DFT results

crystal & symmetry & theory & remark & result \\
\hline
Sc-Al-Sn compound Sc6AlSn & P4/mmm & HSE & - & calculated band gap Eg 0.0 eV \\
hafnium germanate (HfGeO4) & I41/amd & HSE06+BSE & - & refractive index at 589 nm including excitonic effects 2.014 \\
C2Hf2NTa & I4mm & r²SCAN & - & ΔEf -1.3 eV/atom \\
Au2HgS3SeSi & Cm & r²SCAN+D3(BJ)-ATM & doubtful: it relaxed to a cell whose proportions differ from the given one's by over 8% & harmonic mean of the directional hole effective masses 0.421 m_0 \\
Zn3Ga & I4/mmm & GGA-PBEsol & - & mean atomic volume 15 Å3/atom \\
MoS8Te3 & R-3m & rev-vdW-DF2 & doubtful: it includes the strain energy of another functional's geometry & mixing energy relative to TeS2 and MoS2 in the R-3m structure 53.29 meV atom⁻¹ \\
Fe3GaN (iron gallium nitride) & Pm-3m & PET-OMAD-S (machine-learned potential) & without LO-TO splitting & highest Γ-point phonon frequency 608 cm^-1 \\
Cu3Rh4Ge2 (copper rhodium germanide) & P-3m1 & GGA-PBEsol & - & min. optical phonon freq. at Γ (imag. as negative) 95.88 cm^-1 \\
aluminum orthoniobate (AlNbO4) & Cmmm & r²SCAN+D3(BJ) & - & mean atomic volume 10 Å3/atom \\
ordered Sn0.125Ge0.625Si0.25 & Pmm2 & LDA & - & mean atomic volume 22 Å3/atom \\
YScPd2 & Fm-3m & GGA-PBEsol & - & single-crystal elastic constant C44 28.34 GPa; isotropically averaged Drude plasma energy 6.393 eV; directionally averaged resistivity–mean free path product 8.445 10⁻¹⁶ Ω m²; Poisson's ratio (Hill) 0.374; polycrystalline P-wave velocity 4.468 km/s; transverse wave speed cT in a polycrystalline solid 2.006 km/s \\
Zr-Rh-Li compound ZrRh2Li & P4/mmm & rev-vdW-DF2 & without LO-TO splitting & highest Γ-point phonon frequency 446 cm^-1 \\
Hf-Zr-Cu compound HfZr2Cu & P4/mmm & GGA-PBEsol & - & mean atomic volume 19 Å3/atom \\
mercuric peroxide (HgO2) & Pa-3 & GGA-PBEsol & - & min. optical phonon freq. at Γ (imag. as negative) 36.45 cm^-1 \\
Y2IrCuC (yttrium iridium copper carbide) & P4/mmm & LDA & - & mean atomic volume 18 Å3/atom \\
Ti-Ni-Ga compound Ti3Ni2Ga & P4/mmm & WC & - & N(E) within ~0.2 eV of EF 1.069 states/eV per atom \\
ZrTaAl4 & F-43m & PET-MAD-S 1.6 (machine-learned potential) & - & mean atomic volume 16 Å3/atom \\
HgSnAsSb & R3m & GGA-PBEsol & - & ΔEf 0.0 eV/atom \\
ordered Cd0.4Hg0.6Te & I-4m2 & LDA & doubtful: it includes the strain energy of another functional's geometry & ΔEf -0.2 eV/atom \\
Au-Ag-Al compound AuAgAl2 & P4/mmm & v2-sregTM & - & N(E) within ~0.2 eV of EF 0.281 states/eV per atom \\
K3RbTl4S4 & P3m1 & r²SCAN & - & static dielectric constant κ 10 \\
Cu2Se3SnTeZn & Cm & HSE & - & mean atomic volume 25 Å3/atom \\
AgIn3P2Te2 & P-4m2 & PET-MAD-S 1.6 (machine-learned potential) & - & mean atomic volume 30 Å3/atom \\
CoNi2Ga & P4/mmm & HSEsol & - & calculated band gap Eg 0.0 eV \\